DFT results

Formula  Symmetry  System  Functional  Result
Mg5Si3Sr2  P4mm, No. 99  -  DFT (r2SCAN)  unit-cell parameter a 4.492 Å; unit cell dimension c 11.90 Å
Co2RuSc3Sn3  P-62m, No. 189  As-for-Sn substitution, 1 in 9  DFT (r2SCAN)  unit-cell parameter a 7.321 Å; unit cell dimension c 3.463 Å; ⟨d⟩ from the doped site to its 12 NNs 2.911 Å; relative variation of the volume per atom -1.031 %
L12 Fe3Ga  -  Ir-for-Ga substitution, 1 in 8  DFT (r2SCAN)  unit-cell parameter a 3.653 Å; ⟨d⟩ from the doped site to its 12 NNs 2.614 Å; relative variation of the volume per atom 1.136 %
La3SbO3  P-1  Ge substituting for Sb, 1 in 4  DFT (r2SCAN)  unit-cell parameter a 4.038 Å; unit-cell edge length b 7.294 Å; unit cell dimension c 11.18 Å; ⟨d⟩ from the doped site to its 21 NNs 3.794 Å; relative variation of the volume per atom -0.438 %